DFT results

crystal & symmetry & theory & remark & result \\
\hline
ordered Mg0.25Hg0.5Zn0.25Se & #160 & PET-OMAD-S (machine-learned potential) & without LO-TO splitting & highest-frequency Γ mode without LO–TO splitting 290 1/cm \\
Cu2CaSi & #194 & DFT-HSE06 & - & mean density of states in a window of roughly ±0.2 eV centred on EF 0.245 states/eV per atom; modulus of rigidity (Hill average) 38.92 GPa; VRH Young's modulus 97.91 GPa; single-crystal elastic constant C11 181.8 GPa; single-crystal elastic constant C12 59.90 GPa; single-crystal elastic constant C13 12.66 GPa \\
ordered Zn0.25Hg0.75S0.25Se0.5Te0.25 & #25 & Stillinger-Weber (force field) & - & vt (polycrystal) 1.646 km s⁻¹; Debye temperature from elastic wave velocities 183.5 K \\
Au3RhTi4 & #139 & SevenNet-0 (machine-learned potential) & - & formation energy -0.5 eV atom⁻¹ \\